Computed values

When Al(C<sub>2</sub>H<sub>5</sub>)<sub>3</sub>Cl on Al/Sc-terminated Al<sub>3</sub>Sc(111) is calculated with rev-vdW-DF2 (remark: this method missed its lab check), the formation energy relative to Al(s), CH<sub>4</sub>(g), HCl(g) and H<sub>2</sub>(g) is 1.71 eV.
When CCCCC adsorbed on the Ru (0001) facet is calculated with r2SCAN+rVV10//rev-vdW-DF2 (remark: the same calculation in rev-vdW-DF2 missed its lab check), the ΔE<sub>f</sub> [CH<sub>4</sub>(g)/H<sub>2</sub>(g) reference] is 8.11 eV.
We ran DD-PBE0 on nitrogen substituting for oxygen in amorphous InGaZnO<sub>4</sub> with a low density of 5.53 g/cm³ (n-type limit (E<sub>F</sub> at the CBM), chemical potentials set by ½N<sub>2</sub> and ½O<sub>2</sub>, original first shell of the O site: Ga at 1.87 Å, In at 2.11, 2.24 and 2.42 Å) (remark: a learned potential made the glass; not checked against measurements, and a related check on crystals missed; a single hole may be bound too weakly; one site in one model) and found that its defect formation energy E^f[X^q] for q = 0 is 4.92 eV.
When an interstitial H2O (molecular or as 2 OH) in a-In-Ga-Zn-O with In:Ga:Zn = 2:1:1 (at a site beside a void where it rests at charge 0 as two hydroxyls, with O bonded to Zn at 2.07 Å, In at 2.16 Å, In at 2.55 Å, and O bonded to Zn at 1.99 Å, In at 2.10 Å, Fermi level at the conduction band minimum, against water vapour) is calculated with hybrid DFT (HSE06) (remark: a learned potential made the glass; not checked against measurements, and a related check on crystals missed; without dispersion; one site in one model; includes a lasting rearrangement of the glass), the defect formation energy E^f[X^q] for q = 0 is -0.99 eV.